First-principles data

Within DFT-HSE06, In$_{3}$AlAsSb$_{3}$ [Amm2] (remark: without LO-TO splitting) is found to have a highest-frequency Γ mode without LO–TO splitting of 318 cm^-1.